Simulation summary

compound & symmetry & theory & result \\
\hline
K₂SnAs₂ & Ibam & DFT-HSE06 & calculated band gap Eg 1.72 eV \\
PtGe₂O₆ & P4₂/mnm & r²SCAN+rVV10 & density 8.23 g/cm^3; decomposition energy (negative if stable) 3 meV per atom; cohesive energy 4.97 eV atom⁻¹ \\